Computed values

* Ru(101̄5) with adsorbed CH₃CHO: r2SCAN+rVV10//rev-vdW-DF2 (remark: the same calculation in rev-vdW-DF2 missed its lab check on binding energies) free energy of adsorption with harmonic vibrational contributions at 200 °C and 10 Pa -0.76 eV, free energy of adsorption with harmonic vibrational contributions at 300 °C and 10 Pa -0.48 eV, free energy of adsorption with harmonic vibrational contributions at 400 °C and 10 Pa -0.21 eV
* an isolated pair of neutral Pd and Sn atoms, lowest electronic state found, relative to the separate atoms: scalar-relativistic PBE0 (remark: not checked against measurements) two-body interaction energy at 1.4 Å separation 43.95 eV, two-body interaction energy at 1.5 Å separation 27.22 eV, two-body interaction energy at 1.6 Å separation 16.30 eV, two-body interaction energy at 1.8 Å separation 4.510 eV, two-body interaction energy at 2 Å separation -0.240 eV, two-body interaction energy at 2.2 Å separation -1.906 eV
* amorphous In-Ga-Zn-O (In:Ga:Zn = 2:1:2), O atom (bonded to 2 Ga and 1 Zn at 1.85 to 1.99 Å), defect-free, quenched sample 3: LAK on r2SCAN geometries (remark: such values missed their lab check; a learned potential made the glass) ¹⁷O quadrupolar coupling constant C_Q 3.58 MHz
* HF-assisted hydrolysis of the Si–F bond in Si(OH)₂F-F in aqueous solution, 3 further explicit waters, etchant at 1 mol/L, an alternative to the lowest path found, associative path: ωB97M-V/SMD//B3LYP-D4 (remark: this method missed its lab check) ΔG‡ at 25 °C (maximum rise in G from the reactants or any prior minimum) 58.5 kJ mol⁻¹
* the gas-phase insertion HfCl4 + SiF2 → Hf(SiClF2)Cl3: r2SCAN-D4//ωB97X-D3(BJ) (remark: the same calculation in ωB97M-V missed its lab check on activation energies; DFT didn't confirm the whole path) relative enthalpy ΔH of the singlet TS in step 1 of 2 at 298 K (separated reactants as zero) -37.6 kJ mol⁻¹
* a-SiO₂ (4.1 OH/nm²), SiH3Cl adsorbed, 1.45 nm² cell: HSE06-D3(BJ)//r2SCAN+rVV10 (remark: not checked against measurements; one patch of a glass that a learned potential made; the slab has a lower form) adsorption energy for molecular (undissociated) adsorption, negative if favorable -0.64 eV
* monoclinic hafnium dioxide (P2₁/c), interstitial Ru atom (Ruᵢ), net spin 0 μB at charge 0 and 1 μB at charge -1, in a metastable form at charge 0: DD-r2SCAN (remark: a lower electronic state was found; one charge is never the lowest (negative U); the host also self-traps holes; such values missed their lab check) 0 K emission peak width (FWHM) for capture of a VBM hole by the -1 charge state 0.49 eV
* amorphous In-Ga-Zn-O (In:Ga:Zn = 5:1:3), O atom (bonded to 4 In; 3.73 Å from the defect) at an O vacancy holding one H (charge +1; as H on metal; the missing O was bonded to 1 Ga and 2 Zn; nearest metals Ga at 1.9 Å, Zn at 2.0 Å, Zn at 2.3 Å, In at 3.0 Å and Ga at 3.4 Å): HSE06 on r2SCAN geometries (remark: such values missed their lab check; a learned potential made the glass) ¹⁷O quadrupolar coupling constant C_Q -1.65 MHz
* 3R-MoS2 (R3m), interstitial Si: r2SCAN+rVV10 with HSE06 band edges (remark: a lower state may be missing) (2+/0) thermodynamic transition level above the valence band edge 1.09 eV, (2+/0) thermodynamic transition level below the conduction band edge 0.34 eV
* wurtzite ZnO with Ti on 4.17% of the cation sites and compensating vacancies on 4.17% of the cation sites, stress-free, one quasi-random Zn44Ti2O48 cell, single domain: DFT (LDA) (remark: the same calculation in r2SCAN+rVV10 missed its lab check) piezoelectric tensor component d33 14.2 pm/V, piezoelectric tensor component d31 -6.9 pm/V, piezoelectric tensor component d15 -13.6 pm/V, d33,f with in-plane substrate clamping, along c 6.94 pm/V
* cleavage of fluorine from surface-bound SiF₂CH₃, with SiFCH₃ and F both staying adsorbed, on NiSi₂(111) terminated by silicon: r2SCAN+rVV10//rev-vdW-DF2 (remark: not checked against measurements) ΔE_rxn (species adsorbed separately) 0.37 eV
* melt-quenched amorphous InGaZnO₄ (quench rate 3 K/ps), Zn atom (neighbours O at 1.90, 1.92, 2.02 and 2.41 Å; nearest metal In at 3.01 Å; 2.5 Å from the defect) at an O vacancy (charge +2; the missing O was bonded to 2 In and 1 Zn; nearest metals In at 2.2 Å, Zn at 2.5 Å, Ga at 2.9 Å, In at 3.4 Å and Zn at 3.5 Å): DFT (r2SCAN) (remark: not checked against measurements; a learned potential made the glass; without the cell's charged background, about 0.2 eV higher per unit of positive charge; with the core hole its sign may differ) ΔEB(Zn 1s, initial state) with respect to the pristine-film Zn average 0.87 eV, Zn 1s binding energy shift in the initial-state approximation, relative to the same atom without the defect 0.96 eV
* RhCl(PF₃)₂ + CH₃ → Rh(PF₃)₂ + CH₃Cl (abstraction, gas phase): transition-state theory with Eckart tunneling on ωB97M-V//ωB97X-D3(BJ) (remark: not checked against measurements) log₁₀ of the rate coefficient in cm³ molecule⁻¹ s⁻¹ at 100 °C in the high-pressure limit -16.5, log₁₀ of the rate coefficient in cm³ molecule⁻¹ s⁻¹ at 200 °C in the high-pressure limit -15.8, log₁₀ of the rate coefficient in cm³ molecule⁻¹ s⁻¹ at 300 °C in the high-pressure limit -15.3, log₁₀ of the rate coefficient in cm³ molecule⁻¹ s⁻¹ at 400 °C in the high-pressure limit -14.9
* SiMe3F adsorbed on Si(111), with one H on each top Si atom, coverage 0.87 per nm², intact: RPBE-D3//r2SCAN+rVV10 (remark: not checked against measurements) ΔE_ads (negative means binding) -0.29 eV
* AlH(N(CH₃)₂)* → Al(N(CH₃)₂)* + H* on Mo(110): harmonic transition-state theory on RPBE//rev-vdW-DF2 log10 of the reverse rate coefficient in s⁻¹ per surface site at 300 °C, for unit coverages of the reacting species 10.7
* gaseous CHFClBr, name: bromochlorofluoromethane: PBE0-D3(BJ)//ωB97X-D3(BJ) (remark: not checked against measurements; not a one-electron transition, so may not be a spectrum's first strong band) vertical detachment energy of the anion (weakly bound fragments) 3.63 eV
* amorphous In-Ga-Zn-O (In:Ga:Zn = 4:1:1), O atom (of a hydroxyl; neighbours In at 2.11 Å (which has 5 O), In at 2.15 Å (5 O); H at 0.990 Å; 0.99 Å from the defect) at interstitial H (charge +1; as a hydroxyl; nearest metals In at 2.6 Å, In at 2.6 Å, In at 2.7 Å, In at 3.2 Å and In at 3.5 Å): LAK ΔSCF on r2SCAN geometries (remark: a learned potential made the glass; the structure isn't a minimum in HSE06; without the cell's charged background, about 0.2 eV higher per unit of positive charge) O 1s XPS binding energy shift vs. the mean over O atoms in the defect-free film 1.21 eV
* Ge(100)-(2×1):Cl with one Cl on each dimer atom, etch step (*Ge)2GeCl2 + Cl(g) → (*Ge)GeCl3 + *Ge• (Cl• breaking the Ge-Ge back bond; once the site has reacted with 1 Cl2), 1.28 nm² cell: r2SCAN+rVV10 (remark: not checked against measurements; includes the strain of a crowded layer; the path was followed in a higher electronic state; without the halogen atom's spin-orbit coupling) reaction energy relative to the separated reactants -2.29 eV
* bare W(110), C atom (bonded to 3 H and C) of intact adsorbed BuOH, coverage 0.88 per nm²: r2SCAN on r2SCAN+rVV10 geometries Bader charge on C in the ground state 0.01 e
* CH₃CH(CH₃)OH(ads) → CH₃CH(CH₂)OH(ads) + H(ads) on the Co(0001) surface: harmonic transition-state theory on RPBE//rev-vdW-DF2 log10 kf(200 °C) in s⁻¹ 1.0, log10 kf(300 °C) in s⁻¹ 3.0, log10 kf(400 °C) in s⁻¹ 4.3, log10 of the reverse rate coefficient in s⁻¹ per surface site at 300 °C, for unit coverages of the reacting species 7.6, log10 of the reactive sticking coefficient at 300 °C -14.7
* dissociative ionization of gaseous ZnH(SiH₃) into Zn(SiH₃) + H⁺ + 2 e⁻ by electron impact: r2SCAN-D4//ωB97X-D3(BJ) (remark: not checked against measurements) reaction threshold energy from thermochemistry at 0 K 16.77 eV
* Ir (Fm-3m): PBEsol on rescaled r2SCAN geometries (remark: not checked against measurements) ballistic conductance per cross-sectional area of the bulk crystal for [001] transport at 300 K 2.06 ×10¹⁵ S/m²
* the gas-phase dissociation RuH(PF3)2 → Ru(PF3)2 + H: ωB97M-V//ωB97X-D3(BJ) (remark: not checked against measurements; a ground state's spin is unsure) bond dissociation energy (BDE) at 0 K 2.79 eV
* N₂ on Mo/N-terminated β-Mo₂N(001): RPBE//rev-vdW-DF2 (remark: the same calculation in rev-vdW-DF2 missed its lab check on binding energies) free energy of adsorption with harmonic vibrational contributions at 200 °C and 10 Pa 0.67 eV, free energy of adsorption with harmonic vibrational contributions at 300 °C and 10 Pa 0.93 eV, free energy of adsorption with harmonic vibrational contributions at 400 °C and 10 Pa 1.18 eV
* bixbyite indium sesquioxide, interstitial Fe atom (Feᵢ), charge +2, 4 unpaired electrons, no free-carrier scattering, 1e20 defects/cm³: HSE06 (partly with r2SCAN force constants) + T-matrix and Boltzmann transport (remark: the same calculation in r2SCAN missed its lab check on dopants that give free carriers; the defect's scattering is probably a little low; leaves out scattering by the defect's spin or reorientation; may not be converged in the phonon mesh; rough, as an atom is too loosely held to be harmonic; rough, as it relaxed to another structure than r2SCAN's; that move may be an artifact of one k-point) relative decrease in lattice thermal conductivity κL at 300 K 45 %, defect contribution to the thermal resistivity at 300 K 64 m K/kW
* pristine C54-TiSi₂(001), MoO2Cl2 adsorbed on a full inhibitor layer of acetylacetone (enol) (bound by Hacac → C5H7O2* + H*; 2.6 per nm²), less one molecule per cell,, 1.57 nm² cell, gas at 10 Pa: transition-state theory on rev-vdW-DF2//r2SCAN+rVV10 (remark: not checked against measurements; the slab has a lower form; with estimated vibrations) log10 of the equilibrium fractional coverage by the intact molecule at 400 °C, ignoring reactions 0.0
* clean Cu(111), ordered monolayer of the carboxylic acid C12H24O2 (R-COOH → RCOO* + ½ H2, R = undecyl), 5.21 molecules per nm², 2 per cell: optB88-vdW on rev-vdW-DF2 geometries (remark: not checked against measurements) grafting energy per molecule from the vapour onto the ungrafted surface (favourable when negative) -1.96 eV
* non-polar orthorhombic (Pbcn) HfO2 with Fe on 6.25% of the cation sites and compensating vacancies on 1.56% of the O sites, stress-free, one quasi-random Hf30Fe2O63 cell: r2SCAN+rVV10 ECN(Fe) 5.3, mean bond length around Fe 1.997 Å, ECN(Hf) 5.8, mean bond length around Hf 2.077 Å, ECN(O) 2.9, mean bond length around O 2.072 Å
* gas-phase dissociative ionization e⁻ + Zn(NEt2) → Zn + NEt2⁺ (rearranged) + 2 e⁻: CCSD(T)//ωB97X-D3(BJ) (remark: not checked against measurements) reaction threshold energy from thermochemistry at 0 K 5.76 eV
* pair of neutral Mn and Zr atoms in vacuum, lowest electronic state found, relative to the separate atoms: scalar-relativistic PBE0 (remark: not checked against measurements) two-body interaction energy at 0.6 Å separation 922.5 eV, two-body interaction energy at 0.7 Å separation 526.8 eV, two-body interaction energy at 0.8 Å separation 293.0 eV, two-body interaction energy at 0.9 Å separation 166.5 eV, two-body interaction energy at 1 Å separation 96.53 eV, two-body interaction energy at 1.1 Å separation 56.22 eV
* 4H-SiC (P63mc), In on Si's site, 4H polytype, charge 0, spin 1/2, on the hexagonal site of Si, about C1 symmetry, nucleus: C with 4 Si at 1.89 to 1.90 Å, 2.89 Å from the atom with the most spin: hybrid DFT (HSE06) isotropic ¹³C hyperfine coupling constant 11.1 MHz, b(¹³C) (where A∥ = a + 2b) 11.5 MHz, site spin magnetisation (Voronoi-cell integration) 0.101 electrons, s-projected spin magnetization within the atom's PAW sphere 0.004 electrons, p-projected spin magnetization within the atom's PAW sphere 0.063 electrons
* antipolar orthorhombic ZrO₂ (space group Pbca) in which scandium substitutes for 6.25% of the cations and fluorine for 3.12% of the anions, stress-free, one quasi-random Zr30Sc2O62F2 cell: r2SCAN+rVV10 volume/cation 33.62 Å^3